With r2SCAN+U shifted to the HSE06 gap, we obtain for KTaVO$_{5}$ (C2/c) a refractive index for 589 nm light polarised at an angle of 26° to the a-axis of 2.09, a refractive index at 589 nm for light polarized along b of 2.20 and a refractive index n for 589 nm light polarised at 50° to the c axis of 2.30.
Calculations on LiMoO$_{2}$(AsO$_{4}$) (Pna2$_{1}$) with r2SCAN shifted to the HSE06 gap yield an index of refraction along a at a wavelength of 589 nm of 2.02, a refractive index at 589 nm for light polarized along b of 2.18 and a real part of the refractive index for E ∥ c at 589 nm of 2.03.
With r2SCAN+rVV10 shifted to the HSE06 gap, we obtain for HgSH (P2$_{1}$/c) a refractive index at 589 nm for light polarized along b of 2.44, a refractive index n for 589 nm light polarised at 53° to the c axis of 2.45 and a refractive index for 589 nm light polarised at an angle of 27° to the a-axis of 3.31.
Calculations on CuMn$_{5}$Br$_{12}$ (C2/m) with r2SCAN+U+rVV10 shifted to the HSE06 gap yield a RI at 589 nm (almost normal to the bc plane) of 1.95, a refractive index at 589 nm for light polarized along b of 2.01 and a refractive index n for 589 nm light polarised at 7° to the c axis of 2.28.
Calculations on BaRh$_{2}$O$_{4}$ (Pmmn) with r2SCAN shifted to the HSE06 gap yield an index of refraction along a at a wavelength of 589 nm of 2.50, a refractive index at 589 nm for light polarized along b of 2.26 and a real part of the refractive index for E ∥ c at 589 nm of 2.51.
With r2SCAN+U shifted to the HSE06 gap, we obtain for Cs4UBr7 (C2/m) a RI at 589 nm (almost normal to the bc plane) of 1.72, a refractive index n for 589 nm light polarised at 8° to the c axis of 1.73 and a refractive index at 589 nm for light polarized along b of 1.74.
Calculations on NpH$_{2}$F$_{4}$ (P2/m) with r2SCAN+rVV10 shifted to the HSE06 gap yield a refractive index n for 589 nm light polarised at 3° to the c axis of 1.47, a refractive index at 589 nm for light polarized along b of 1.54 and a RI at 589 nm (almost normal to the bc plane) of 1.55.
With r2SCAN+U shifted to the HSE06 gap, we obtain for Fe$_{4}$Nb$_{2}$O$_{9}$ (Cc) a refractive index n for 589 nm light polarised at 4° to the c axis of 2.31, a RI at 589 nm (almost normal to the bc plane) of 2.42 and a refractive index at 589 nm for light polarized along b of 2.43.
Calculations on CaAg2PdF6 (C2/m) with r2SCAN shifted to the HSE06 gap yield a refractive index n for 589 nm light polarised at 16° to the c axis of 1.74, a refractive index at 589 nm for light polarized along b of 1.77 and a refractive index for 589 nm light polarised at an angle of 27° to the a-axis of 1.82.
Calculations on Fr$_{3}$BrF$_{2}$ (Immm) with r2SCAN+rVV10 shifted to the HSE06 gap yield an index of refraction along a at a wavelength of 589 nm of 1.65, a refractive index at 589 nm for light polarized along b of 1.65 and a real part of the refractive index for E ∥ c at 589 nm of 1.64.
Calculations on RbK2CdCl5 (Immm) with r2SCAN+rVV10 shifted to the HSE06 gap yield an index of refraction along a at a wavelength of 589 nm of 1.65, a refractive index at 589 nm for light polarized along b of 1.64 and a real part of the refractive index for E ∥ c at 589 nm of 1.65.
With r2SCAN+rVV10 shifted to the HSE06 gap, we obtain for Fr$_{2}$O$_{2}$ (Immm) an index of refraction along a at a wavelength of 589 nm of 1.83, a refractive index at 589 nm for light polarized along b of 1.90 and a real part of the refractive index for E ∥ c at 589 nm of 1.83.
With r2SCAN+U shifted to the HSE06 gap, we obtain for Mg$_{2}$NiNb$_{2}$O$_{8}$ (C2/c) a refractive index at 589 nm for light polarized along b of 2.10, a refractive index for 589 nm light polarised at an angle of 32° to the a-axis of 2.12 and a refractive index n for 589 nm light polarised at 31° to the c axis of 2.16.
With r2SCAN+rVV10 shifted to the HSE06 gap, we obtain for VOF$_{3}$ (P2$_{1}$2$_{1}$2$_{1}$) an index of refraction along a at a wavelength of 589 nm of 1.93, a refractive index at 589 nm for light polarized along b of 1.96 and a real part of the refractive index for E ∥ c at 589 nm of 2.01.
With r2SCAN+rVV10 shifted to the HSE06 gap, we obtain for C$_{2}$H$_{4}$N$_{6}$O (Pnn2) an index of refraction along a at a wavelength of 589 nm of 1.78, a refractive index at 589 nm for light polarized along b of 1.72 and a real part of the refractive index for E ∥ c at 589 nm of 1.64.
With r2SCAN+rVV10 shifted to the HSE06 gap, we obtain for RbTlIn2Br8 (I-4) an ordinary index n$_{o}$ at 589 nm (E ⊥ c) of 1.94 and a real part of the refractive index for E ∥ c at 589 nm of 1.93.
With r2SCAN+rVV10 shifted to the HSE06 gap, we obtain for PbHSe (P2$_{1}$/c) an index of refraction along a at a wavelength of 589 nm of 2.65, a real part of the refractive index for E ∥ c at 589 nm of 4.42 and a refractive index at 589 nm for light polarized along b of 4.44.
With r2SCAN+rVV10 shifted to the HSE06 gap, we obtain for Nd3DyS6 (R-3) an ordinary index n$_{o}$ at 589 nm (E ⊥ c) of 2.48 and a real part of the refractive index for E ∥ c at 589 nm of 2.44.
With r2SCAN shifted to the HSE06 gap, we obtain for Gd$_{2}$Ta$_{2}$O$_{7}$Cl$_{2}$ (C2/m) a refractive index n for 589 nm light polarised at 40° to the c axis of 2.11, a refractive index for 589 nm light polarised at an angle of 16° to the a-axis of 2.14 and a refractive index at 589 nm for light polarized along b of 2.15.
Calculations on SrTeO$_{3}$ (Pnma) with r2SCAN shifted to the HSE06 gap yield an index of refraction along a at a wavelength of 589 nm of 1.84, a refractive index at 589 nm for light polarized along b of 1.97 and a real part of the refractive index for E ∥ c at 589 nm of 1.99.
Calculations on LiFe$_{2}$OF$_{5}$ (Pc) with r2SCAN+U shifted to the HSE06 gap yield a refractive index n for 589 nm light polarised at 15° to the c axis of 1.66, a refractive index at 589 nm for light polarized along b of 1.75 and a refractive index for 589 nm light polarised at an angle of 42° to the a-axis of 1.81.
With r2SCAN+U shifted to the HSE06 gap, we obtain for MnGe2F6 (C2/c) a refractive index n for 589 nm light polarised at 6° to the c axis of 1.66, a refractive index at 589 nm for light polarized along b of 1.67 and a RI at 589 nm (almost normal to the bc plane) of 1.71.
Calculations on NaBaScCl$_{6}$ (P$\bar{3}$1c) with r2SCAN+rVV10 shifted to the HSE06 gap yield an ordinary index n$_{o}$ at 589 nm (E ⊥ c) of 1.72 and a real part of the refractive index for E ∥ c at 589 nm of 1.71.
With r2SCAN+rVV10 shifted to the HSE06 gap, we obtain for In(IO$_{3}$)$_{2}$(OH)·H$_{2}$O (P$\bar{1}$) a 589 nm refractive index along an indicatrix axis inclined at 38° to b of 1.82, a refractive index for 589 nm light polarised at an angle of 52° to the a-axis of 1.98 and a refractive index n for 589 nm light polarised at 5° to the c axis of 2.02.